DFT results

With rev-vdW-DF2, we obtain for MoCl4* + B* → MoCl3* + BCl* on Mo(321) predosed to 16.2 B per nm² (1.11 nm² cell) (remark: this method missed its lab check on clean surfaces' barriers; a pose with a barely broken bond is lower; an adsorbed state may be short-lived; it may split as it lands; the search may have missed a lower arrangement of the layer; only an estimate, as no saddle converged) an activation barrier from the separately adsorbed reactants of 0.03 eV.

Calculations on O2 on bare Ge(111)-(2×2) featuring adatoms and rest atoms (coverage 0.60 per nm², reacted: 2 of its O on 1 Ge, inserted into a surface bond, and in the surface 1 Ge-Ge bond opened) with RPBE-D3//r2SCAN+rVV10 (remark: the same calculation in r2SCAN+rVV10 missed its lab check; other products may be lower) yield a reactive adsorption energy from the gas (negative if exothermic) of -1.67 eV.

Calculations on a C atom (in CH3; bonded to 3 H, and to 3 Cu of the surface) of the adsorbed product of the step Pt(MeCp)Me3 → Pt(MeCp)Me2* + Me* on clean Cu(111) surface (coverage 1.14 per nm²) with RPBE ΔSCF on r2SCAN+rVV10 geometries (remark: not checked against measurements; the product may have lower forms) yield a core-level C 1s binding-energy shift (relative to C bonded to 3 H and C in gaseous Pt(MeCp)Me3, after adding the adsorbate-free surface's work function) of -2.26 eV.

With r2SCAN with semicore states, we obtain for an In atom (bonded to 7 O at 2.17 to 2.59 Å) in amorphous multicomponent oxide with In, Ga and Zn cations in a mole ratio of 1:2:1 (defect-free, quenched sample 7) (remark: such values missed their lab check, which had only other elements; a learned potential made the glass) a quadrupole coupling C_Q of ¹¹⁵In of 165 MHz.

Calculations on a Si vacancy near the interface of SiO2 on Si0.75Ge0.25(110) strained to Si (0.8 Å into the Si0.75Ge0.25 from interface 1, at a site bonded to 1 O + 3 Si) with HSE06 (remark: one site in one model; one charge is only metastable; includes a wider rearrangement of the stack; this method missed its lab check) yield a transition level above valence band of Si0.75Ge0.25 (-1/-2) of 1.19 eV, a transition level below conduction band of Si0.75Ge0.25 (-1/-2) of -0.29 eV, a transition level above valence band of amorphous SiO2 (-1/-2) of 5.00 eV and a transition level below conduction band of amorphous SiO2 (-1/-2) of 2.47 eV.

Calculations on (0001)-oriented wurtzite Zn0.67Mg0.33O between short-circuited carbon-terminated TaC(111) electrodes (8 cation planes thick, ordered alloy with zigzag chains of the rarer cation, rock-salt TaC strained to fit the film, abrupt single-domain model, planes counted from the interface that the polarization points away from) with r2SCAN+rVV10 (remark: not checked against measurements) yield a mean cation Bader charge in cation plane 1 of 1.44 e, a mean cation Bader charge in cation plane 2 of 1.40 e, a mean cation Bader charge in cation plane 3 of 1.41 e, a mean cation Bader charge in cation plane 4 of 1.41 e, a mean cation Bader charge in cation plane 5 of 1.41 e and a mean cation Bader charge in cation plane 6 of 1.41 e.

With rev-vdW-DF2, we obtain for the Ru(0001) surface step CH3CH(CH3)OH(a) → CH3CH(CH3)O(a) + H(a) (1.9 MeCp/nm² preadsorbed) (1.59 nm² cell) (remark: this method missed its lab check on clean surfaces' barriers) an activation barrier from the adsorbed reactant of 0.60 eV.

Calculations on the reaction S-S + HCl → S-Cl + H-S of one molecule with one S-S bond in GeS2 in the amorphous state (at one 2.06 Å bond picked for a low transition state, with the attacked S bonded to 1 S and 1 Ge, and the leaving S to 2 S at an angle of 107° to the bond) with r2SCAN+rVV10 (remark: a learned potential made the glass; the highest of 3 saddles; a higher saddle may lie on the way) yield a zero-point correction to the transition-state energy (relative to the free gas and the empty glass) of 0.03 eV.

With optB86b-vdW on r2SCAN geometries, we obtain for an interstitial Zn atom in TaN (P-62m) (remark: not checked against measurements; may not be converged with the cell's size; it pushes an atom of N off its site) a solution energy (against bulk Zn) of 7.60 eV.

Calculations on a Sn dopant on a N site in Ta4N5 (I4/m) (the lowest of the inequivalent sites) with RPBE on r2SCAN geometries (remark: not checked against measurements) yield a solution energy (against bulk Sn and N2) of 6.57 eV.

With HSE06 ΔSCF on r2SCAN+rVV10 geometries, we obtain for a surface O atom (bonded to 3 Al; accepting an H bond from O; 2.4 Å below the adsorbate-free surface's top heavy atom) beside reacted SiMe3Cl (split into C3H9Si (on O) and Cl (on Al)) on hydroxylated α-Al2O3(0001), with 5.1 terminal OH and 5.1 bridging OH per nm² (coverage 0.73 per nm²) (remark: its lab check passed, but had no case like this; other products may be lower) a core-level O 1s binding energy (from the vacuum level of the adsorbate-free surface, calibrated to one measured line) of 536.33 eV and a core-level O 1s binding-energy shift (relative to the substrate's own line) of -0.15 eV.

Calculations on the band of the antisymmetric C-H stretch of CH3 bonded to C (4 modes per cell) at the reacting site after the step Si-H* + Hf(MeCp)2Me(OMe) → Si-Hf(MeCp)2(OMe)* + CH4 on Si(100)-(2×1), with one H on each dimer atom (1.2 nm² cell) with r2SCAN+rVV10 (remark: the product may have lower forms) yield a harmonic wavenumber (intensity-weighted mean) of 3089 cm-1, an anharmonic wavenumber (Morse estimate) of 2959 cm-1 and a harmonic wavenumber with D in place of H of 2286 cm-1.

With HSE06-D3(BJ)//r2SCAN+rVV10 with a ωB97M-V cluster correction, we obtain for the reaction O-SiH2(NEt2)* + OH → O-SiH2(NEtCHMe)* + H2O (hydrogen abstraction by a radical; following O-H* + SiH2(NEt2)2 → O-SiH2(NEt2)* + HNEt2; the grafted Si is bonded to one O of the surface) on (101)-oriented alpha-cristobalite SiO2 with a silanol number of 4.9 OH/nm2 (all single silanols) (1.63 nm² cell) (remark: not checked against measurements; no saddle was found) an overall barrier (largest rise from any state to a later one, desorption included) of 0.20 eV.

With r2SCAN+rVV10, we obtain for one CO2 molecule on free-standing monolayer h-BN with a 16-atom hole (four rings, fused as in pyrene) whose 10 rim atoms each carry one H (the relaxed defect's two sides differ, and one is called the upper) a zero-point correction to the energy relative to the free gas (at the transition state for passing through) of 0.011 eV.

Calculations on SiH2I2 adsorbed on bare AlN(10-10) (coverage 1.08 per nm², intact) with r2SCAN+rVV10 (remark: at best metastable, as a reacted form is lower in r2SCAN+rVV10) yield a shortest bond from adsorbate I to surface Al of 2.66 Å, a shortest bond from adsorbate Si to surface N of 1.73 Å, a shortest bond from adsorbate H to surface Al of 1.69 Å, a largest change in I-Si bond length on adsorption of 0.403 Å and a largest change in Si-H bond length on adsorption of 0.223 Å.

Calculations on the step NO* → N* + O* on HfSi(210) (Si termination, axes b < c < a) with harmonic transition-state theory on optB88-vdW//rev-vdW-DF2 (remark: the same calculation in rev-vdW-DF2 missed its lab check on barriers) yield a log10 of the forward rate constant in s⁻¹ (200 °C) of 8.9, a log10 of the forward rate constant in s⁻¹ (300 °C) of 9.7, a log10 of the forward rate constant in s⁻¹ (400 °C) of 10.3 and a log10 of the backward rate constant in s⁻¹ (300 °C, per site at unit coverages) of -18.2.